H<sub>4</sub>IN (P4/nmm) | LDA | G<sub>H</sub> 10.87 GPa | Hill Young's modulus E<sub>H</sub> 26.93 GPa | elastic stiffness c11 33.83 GPa | elastic stiffness c12 14.59 GPa | elastic stiffness c13 8.13 GPa | elastic stiffness c33 27.46 GPa
Cu<sub>5</sub>Pt<sub>4</sub> (I4/mmm) | PET-OMat-S (machine-learned potential) | G<sub>H</sub> 60.18 GPa | Hill Young's modulus E<sub>H</sub> 162.9 GPa | elastic stiffness c11 286.7 GPa | elastic stiffness c12 108.3 GPa | elastic stiffness c13 158.6 GPa | elastic stiffness c33 246.3 GPa